r²SCAN run on VCo₃Al₂ in #123 finished: formation energy = -0.4 eV per atom
r²SCAN+rVV10 run on C4H24B2MgN4 in P21212 finished: formation energy = -0.3 eV per atom